Calculated properties

formula & case & theory & remark & C_Q(¹⁷O) [MHz] \\
\hline
a-InGaZnO$_4$ at a low density of 5.24 g/cm³ & O atom (bonded to 2 Ga and 1 Zn; 3.98 Å from the defect) at an O vacancy (charge 0; the missing O was bonded to 1 In, 1 Ga and 2 Zn; nearest metals Ga at 1.5 Å, In at 1.9 Å, Zn at 2.4 Å, Zn at 2.5 Å and Zn at 3.6 Å) & HSE06 on r²SCAN geometries & such values missed their lab check; a learned potential made the glass & 4.82 \\